According to HSE, CdHg2ZnTe4 (cadmium mercury zinc telluride) (#82) has a lattice parameter along the a axis of 6.453 Å, a c-axis lattice parameter of 12.92 Å, a mass density of 6.724 g/cc, an average nearest-neighbor distance of 2.735 Å, a d_min(Cd–first shell) of 2.834 Å and a d_max from Cd to its first coordination shell of 2.834 Å.

At the HSE level, LaInS2 (R-3m) (at 1.5 GPa) shows a lattice parameter along the a axis of 4.201 Å, a c-axis lattice parameter of 22.04 Å, a mass density of 4.700 g/cc, an average nearest-neighbor distance of 2.964 Å, a d_min(In–first shell) of 3.226 Å and a d_max from In to its first coordination shell of 3.226 Å.

At the HSE level, GaAlP2 (gallium aluminum phosphide) (#156) shows a lattice parameter along the a axis of 3.859 Å, a c-axis lattice parameter of 19.04 Å, a mass density of 3.217 g/cc and an average nearest-neighbor distance of 2.366 Å.

At the HSE06+D3 level, carbon dioxide (#167) shows a lattice parameter along the a axis of 10.08 Å, a c-axis lattice parameter of 12.41 Å, a mass density of 1.605 g/cc, an average nearest-neighbor distance of 1.162 Å, a d_min(O–first shell) of 1.162 Å and a d_max from O to its first coordination shell of 1.162 Å. Measurements on CO2 (solid, Pa-3) find a density of 1.56 g/cm³ (solid).

At the r²SCAN+rVV10 level, Se2Te4Ti2Zr (#156) ((0001) biaxial strain, ε = -1.6%) shows a lattice parameter along the a axis of 3.664 Å, a c-axis lattice parameter of 21.05 Å, a mass density of 5.802 g/cc, an average nearest-neighbor distance of 2.752 Å, a d_min(Ti–first shell) of 2.621 Å and a d_max from Ti to its first coordination shell of 2.771 Å.

According to GGA-PBEsol, FeRh3Al2 intermetallic (#123) has a lattice parameter along the a axis of 2.955 Å, a c-axis lattice parameter of 8.976 Å, a mass density of 8.869 g/cc, an average nearest-neighbor distance of 2.558 Å, a d_min(Al–first shell) of 2.546 Å and a d_max from Al to its first coordination shell of 2.579 Å.

According to r²SCAN, BaHNSr (#8) ((010) biaxial strain, ε = -2%) has a lattice parameter along the a axis of 6.513 Å, a unit cell dimension b of 11.55 Å, a c-axis lattice parameter of 6.587 Å, a mass density of 4.825 g/cc, an average nearest-neighbor distance of 2.612 Å and a d_min(N–first shell) of 2.539 Å.

According to r²SCAN, Pd5Cu3 intermetallic (#123) has a lattice parameter along the a axis of 2.742 Å, a c-axis lattice parameter of 14.56 Å, a mass density of 10.96 g/cc, an average nearest-neighbor distance of 2.615 Å, a d_min(Pd–first shell) of 2.614 Å and a d_max from Pd to its first coordination shell of 2.796 Å.

At the HSE level, As4CoRh3S4 (#146) shows a lattice parameter along the a axis of 8.081 Å, a c-axis lattice parameter of 9.904 Å, a mass density of 7.075 g/cc and an average nearest-neighbor distance of 2.303 Å.

At the HSE level, CsKCuBrCl6 (I-4m2) (remark: doubtful: the cell may not be fully relaxed) shows a lattice parameter along the a axis of 7.582 Å, a c-axis lattice parameter of 10.79 Å, a mass density of 2.828 g/cc and an average nearest-neighbor distance of 2.555 Å.

According to r²SCAN, PbZnS2 (lead zinc sulfide) (#166) (pressure: 1.5 GPa) has a lattice parameter along the a axis of 3.833 Å, a c-axis lattice parameter of 19.43 Å, a mass density of 6.786 g/cc, an average nearest-neighbor distance of 2.666 Å and a mean bond length between the S site and its 6 nearest neighbours of 2.752 Å.

According to r²SCAN+D3(BJ), S2Se4TiZr2 (#156) ((0001) biaxial strain, ε = -2%) has a lattice parameter along the a axis of 3.599 Å, a c-axis lattice parameter of 18.20 Å, a mass density of 4.965 g/cc, an average nearest-neighbor distance of 2.587 Å, a d_min(S–first shell) of 2.548 Å and a d_max from S to its first coordination shell of 2.548 Å.

According to r²SCAN, GeSc4Se3 (#13) has a lattice parameter along the a axis of 6.739 Å, a unit cell dimension b of 7.773 Å, a c-axis lattice parameter of 6.711 Å, a mass density of 4.904 g/cc, an average nearest-neighbor distance of 2.685 Å and an interaxial angle β in the conventional cell of 109.5 deg.

According to r²SCAN, Pd8Ag (I4/mmm) (+3.6% biaxial strain in the (001) plane) has a lattice parameter along the a axis of 8.637 Å, a c-axis lattice parameter of 3.720 Å, a mass density of 11.48 g/cc, an average nearest-neighbor distance of 2.749 Å, a d_min(Pd–first shell) of 2.737 Å and a d_max from Pd to its first coordination shell of 2.899 Å.

At the GGA-PBEsol level, Co2GeMn4Si (#115) shows a lattice parameter along the a axis of 3.954 Å, a c-axis lattice parameter of 5.614 Å, a mass density of 8.295 g/cc and an average nearest-neighbor distance of 2.412 Å.

According to r²SCAN, Rh2Al3 intermetallic (#139) has a lattice parameter along the a axis of 3.100 Å, a c-axis lattice parameter of 14.25 Å, a mass density of 6.954 g/cc, an average nearest-neighbor distance of 2.558 Å and a d_min(Rh–any atom) of 2.534 Å.